Calculated properties

Crystal & Symmetry & System & Method & net magnetic moment μ [μB/atom] \\
\hline
SrMnCoAs2 & I-4m2 & -0.8% biaxial strain in the (001) plane & DFT (LDA) & 0.22 \\
Sr2VOF6 & Cc & - & DFT-r2SCAN & 0.10 \\
FePd2Pt & Fmmm & collinear AFM, moments changing sign from one (001) plane to the next & BLYP & 0.00 \\
V2WMoTe8 & P3m1 & biaxially strained by +0.5% in the (0001) plane & rev-vdW-DF2 & 0.14 \\
FePt2Mn & Pmmm & -3% [010] uniaxial strain & LAK & 0.00 \\
VSnSe4 & P-3m1 & -1% uniaxial strain along [11-20] & PBE+D3(BJ) & 0.19 \\
LiCrS2 & C2/m & ε_biax = +1.6% in the (001) plane, all other strains zero & DFT-HSE06 & 0.00 \\
MnFeIr3Ni3 & P-4m2 & - & DFT-PBEsol & 0.74 \\